First-principles data

At the HSE03 level, a neutral interstitial C atom in Sc$_3$O (space group P6$_3$22, hexagonal) (24 atoms/cell) shows an average DOS within approximately ±0.4 eV of the Fermi level of 0.864 states/eV per atom.
At the PBEsol level, PtCuTe4 (space group P2/m) shows an average DOS within approximately ±0.4 eV of the Fermi level of 0.522 states/eV per atom.
At the LDA level, Al$_4$Ni$_2$RhIr(110) surface (space group P4/mmm, tetragonal) (film thickness 6.2 Å) shows a work function of 4.9 eV.
According to r2SCAN+SOC, substitutional Cd on the Al site (next to 6 Al, 6 Cu and 2 Ni) in Al$_5$Cu$_2$NiIr$_2$ (space group Amm2, orthorhombic) (1 of 20 replaced) has an average DOS within approximately ±0.4 eV of the Fermi level of 0.260 states/eV per atom.
At the WC level, CuPtSc (space group I4mm, tetragonal) (remark: doubtful: it includes the strain energy of another functional's geometry) shows a ΔH$_f$ of -0.7 eV/atom.
According to LDA, NiZrGe(100) surface (space group Pnma, orthorhombic) (film thickness 13.0 Å) has an average DOS within approximately ±0.2 eV of the Fermi level of 0.556 states/eV per atom.
At the PET-OMat-S (machine-learned potential) level, substitutional Mg on the In site in Sn$_3$InAu$_4$Sr$_2$ (space group P$\bar{4}$m2, tetragonal) (1 of 4 replaced) shows a substitution energy of -0.3 eV.
According to r2SCAN, substitutional N on the O site (site 3 of 4) in CuRb$_4$Si$_2$O$_7$ (space group P$\bar{1}$, triclinic) (1 of 14 replaced) has a cell parameter a of 6.288 Å, a lattice parameter b of 7.192 Å, a lattice parameter c of 7.179 Å, an average distance from the dopant atom to the nearest neighboring atom of 1.705 Å and a ΔV/V (per-atom volumes) of 1.189 %.
According to HSE06, the neutral Nb vacancy in Nb$_2$BiCsO$_7$ (space group Pmc2$_1$, orthorhombic) (44 atoms/cell) (remark: doubtful: the cell isn't fully relaxed) has a net magnetic moment of the simulation cell (spin only) of 3 μB and a largest atomic spin magnetic moment of 0.670 μB.
At the Stillinger-Weber (force field) level, Cd4SeTeS2 (space group Amm2) shows a cell volume per atom of 28 Å³/atom.
At the SOGGA level, manganese monoboride(100) surface (space group Cmcm, orthorhombic) (film thickness 7.3 Å) shows an average DOS within approximately ±0.2 eV of the Fermi level of 0.779 states/eV per atom, a spin polarization near E$_F$ of -22.06 % and a largest atomic spin magnetic moment of 3.103 μB.
At the LDA+SOC level, AlAu(010) surface (space group Pnma, orthorhombic) (film thickness 8.8 Å) shows a work function of 4.6 eV.